DFT results

- non-polar orthorhombic (Pbcn) ZrO2 with Se on 6.25% of the anion sites, no applied stress or strain, modeled with a Zr₃₂O₆₀Se₄ cell: r2SCAN+rVV10 Bader charge of Zr (average) 2.65 e, Bader charge of O (average) -1.34 e, Bader charge of Se (average) -1.09 e